Simulation summary

At the r2SCAN level, half-Heusler NbRuSb (space group F-43m) shows a mean electron effective mass of 0.32 electron masses.